Q: What does DFT (PBEsol) give for RbMg4Sb3 (P4/mmm)?
A: The volume is 30.4 Å³/atom.

Task: estimate the DFT (r2SCAN) result for AuAgBr₅ (C2/m) (remark: doubtful: the cells may differ in a second way, such as a distortion that only some of them made, so their differences needn't come from the stated change).
Answer: volume 33.4 Å³/atom